crystal & space group & case & theory & remark & result & experiment \\
\hline
VMn & Pm3̄m, No. 221 & (110) surface, 8.0 Å film & LDA & doubtful & mean NN distance 2.373 Å; film thickness t from the outermost nuclear positions 5.953 Å; minimum interatomic distance 2.317 Å & - \\
Sn3Si2GeO12 & P2 & - & rigid-ion Morse (force field) & doubtful: the cell and its end members may not have kept one structure & enthalpy of mixing ΔH_mix from the P2 end members SnSiO₄ and SnGeO₄ 0.210 meV atom⁻¹ & - \\
ZrTiSi2 & Pmc21 & (010) surface, 5.2 Å film & PBE & - & vacuum work function 3.91 eV & - \\
HgBa₂CuO₄ & P4/mmm, No. 123 & Y replacing Ba, 1 in 8 & PBEsol & - & a 3.859 Å; length of lattice vector c 9.328 Å; ⟨dNN⟩ (dopant site, 8-fold coordination) 2.453 Å; change in average atomic volume -2.836 % & - \\
3R-WS2 & R3m & - & HSE06@PBE & - & calculated lowest direct band-gap energy E_dir 2.368 eV & smallest direct gap = 2.06 eV (3R, 77 K, A exciton transition energy, exciton binding not added) \\
NiSnBr₆ & R3, No. 146 & 2D sheet, 1 layer & rev-vdW-DF2 & - & formation energy from the elements -0.73 eV/atom & - \\
tetragonal TlInSe2 & I4/mcm & (101) surface, 5.2 Å film & HSE06@PBE & - & calculated lowest direct band-gap energy E_dir 2.234 eV & TlInSe2 (TlSe type, I4/mcm): smallest direct gap = 1.36 eV (single crystal, forbidden direct transition, extrapolated to zero pressure, optical absorption) \\
ScBiO₃ & R3c, No. 161 & - & PBE & - & formation energy from the elements -2.37 eV/atom & - \\
HfSnS4 & I41/a & (110) surface, 4.4 Å film & PBE & - & mean NN distance 2.389 Å; film thickness t from the outermost nuclear positions 3.187 Å; minimum interatomic distance 2.320 Å & - \\
ordered Hf₀.₅Zr₀.₅Ru & Fm3̄m, No. 225 & - & WC & - & density of states within about 0.4 eV of the Fermi energy 0.326 states/eV per atom & - \\
Be2GaTi3 & P-3m1 & (10-10) surface, 7.3 Å film & PBE & - & density of states within about 0.2 eV of the Fermi energy 1.222 states/eV per atom & - \\
wurtzite InAs & P63mc & (11-20) surface, 6.4 Å film & LDA & - & mean NN distance 2.593 Å; film thickness t from the outermost nuclear positions 4.718 Å; minimum interatomic distance 2.572 Å & - \\